DD-PBE0 on HSE06 geometries gives a substitutional copper impurity at the gallium site in hexagonal GaN (charge -1, spin 1/2, about Cs symmetry, nucleus: Ga with 4 N at 1.92 to 1.97 Å, 3.14 Å from the atom with the most spin, mean of 2 alike) (remark: the isotropic part lacks core polarization) a Fermi contact term for ⁶⁹Ga of -22.7 MHz and a dipolar hyperfine coupling T(⁶⁹Ga) (A∥ = A_iso + 2T) of 0.70 MHz.